First-principles data

cubic TaNi2 (Fd-3m, cubic) | DFT-r2SCAN | maximum magnetic moment on an individual atom: 0.41 Bohr magnetons | μ_0M: 0.34 T | abs((N_↑ − N_↓)/(N_↑ + N_↓)) at E_F: 41 % | energy change from FM to the most stable non-FM ordering: 23 meV per magnetic atom
Fe3Co (P4/mmm), double counting: fixed, kelvin: 600 | PBEsol+DMFT at 600 K with a fixed double counting, paramagnetic | DMFT spectral gap in the paramagnetic state: 0.0 eV | largest long-lived local moment of the paramagnet along a single axis from dynamical mean-field theory: 2.1 Bohr magnetons | largest single-axis instantaneous local moment from dynamical mean-field theory: 2.52 Bohr magnetons